Calculated properties

- Ni5Co6 (C2/m): HSE06 net magnetization 1.41 μB per atom
- trigonal RuCo2Ag intermetallic (P3m1): r2SCAN net magnetization 0.85 μB per atom